Within r²SCAN, In2O5Si [No. 2] is found to have a net magnetization of 0.00 μB per atom. Within r²SCAN+rVV10, GaS2 [P-4m2] is found to have a formation energy from the elements of -0.41 eV/atom. AgCuO2 [No. 12] was studied in HSE, where its net magnetization equals 0.00 μB per atom. Within r²SCAN0, BeCl4Li2 [No. 112] is found to have a computed Eg^dir of 8.62 eV and a ρ of 1.43 g/cm^3.